Simulation summary

We ran PBE+D3 on ordered CdS0.5Se0.5 (space group R-3m, No. 166) (+0.8% biaxial strain in the (0001) plane) and found that its volume is 21.9 Å3/atom.